Computed values

Q: What does DD-r2SCAN give for interstitial Au (Au_{i}) in m-hafnium(IV) oxide (in its lowest form at each charge) (remark: not checked against measurements)?
A: The relaxation volume in charge state +1 with the Fermi level at the valence band maximum is 11.5 Å3, the charge-state +1 relaxation volume, Fermi level pinned to the conduction band edge is 12.7 Å3, the ∂E^f/∂ε_biax, (001) plane, tensile ε > 0, q = +1, E_F = VBM is -219 meV/% and the rate of change of formation energy with axial tensile strain, stress applied along [100] only, charge +1, electron chemical potential at the valence band maximum is -41 meV/%.

Task: estimate the DD-r2SCAN result for B on C's site next to B on C's site in 3C-SiC [F-43m] (in its lowest form at each charge) (remark: not checked against measurements).
Answer: relaxation volume in charge state +1 with the Fermi level at the valence band maximum 8.6 Å3, charge-state +1 relaxation volume, Fermi level pinned to the conduction band edge 8.3 Å3, minimum dE_f/dε over defect orientations for biaxial tensile strain in the (001) plane, q = +1, E_F at the VBM -214 meV/%, (dE_f/dε_∥)_max over orientations, (001) biaxial strain, tension positive, q = +1, E_F = E_VBM -79 meV/%, strain sensitivity of the defect formation energy under [110] uniaxial tensile stress, signed minimum over orientations (q = +1, Fermi level at VBM) -163 meV/% and maximum strain derivative of the defect formation energy over orientations, uniaxial tension along [110], charge state +1, Fermi level at the VBM 79 meV/%